Simulation summary

[r2SCAN+U+rVV10] Cu(HSO4)2 (P21/c, monoclinic): formation energy = -1.29 eV/atom